Simulation summary

compound & space group & theory & ΔH$_{mix}$ relative to Cs$_3$ScV$_2$O$_8$ (P$\bar{3}$m1) and K$_3$ScV$_2$O$_8$ (P$\bar{3}$m1) [meV atom⁻¹] \\
\hline
Cs2KScV2O8 & P3m1 & PBE & -2.422 \\